compound; space group; method; result
Ti2CoRh; P4/mmm; r²SCAN; "nearest-neighbour Ti–Co distance 2.59 Å; nearest-neighbour Ti–Rh distance 2.68 Å"
BaHf2F10; C2/c; r²SCAN; "stiffness coefficient c44 12.4 GPa; stiffness coefficient c55 49.1 GPa; stiffness coefficient c66 19.8 GPa; stiffness coefficient c15 -11.0 GPa; stiffness coefficient c25 -4.7 GPa; stiffness coefficient c35 -10.9 GPa"
Pd6Au5Al; Immm; r²SCAN; "nearest-neighbour Pd–Al distance 2.57 Å; nearest-neighbour Pd–Au distance 2.71 Å"
EuPdPtAl2; P4/nmm; r²SCAN; ρ × λ (worst axis) 25.7 ×10⁻¹⁶ Ω m²